marcasite-type osmium diphosphide / GW (G0W0 from PBEsol) / calculated direct gap E_g,dir: 1.143 eV
MgCdS2 (space group P3m1) / HSE06@PBE / calculated direct gap E_g,dir: 2.830 eV
Mg3ZnO4 (space group Pm-3m), -3% biaxial strain in (001), no Poisson relaxation / LDA (VWN) / calculated direct gap E_g,dir: 3.879 eV
α-lithium oxide, +2% biaxial strain parallel to (001) / HSE06 / calculated direct gap E_g,dir: 6.797 eV
CaMg2P2 (space group P-3m1) / HSE06@PBE / calculated direct gap E_g,dir: 3.260 eV
GaBPSb (space group P3m1), +3% biaxial strain parallel to (0001) / B3PW91 / calculated direct gap E_g,dir: 1.522 eV
aluminum antimonide (AlSb), +3% biaxial strain parallel to (001) / GW (G0W0 from LDA) / calculated direct gap E_g,dir: 1.608 eV; vs measured: unstrained AlSb (F-43m): smallest direct gap = 2.2 eV
berndtite (tin disulfide) (space group P-3m1), +1% biaxial strain in (0001), no Poisson relaxation / r²SCAN0 / calculated direct gap E_g,dir: 3.324 eV; vs measured: unstrained SnS2 (CdI2 type (C6), P-3m1): smallest direct gap = 2.88 eV (direct transition, optical absorption)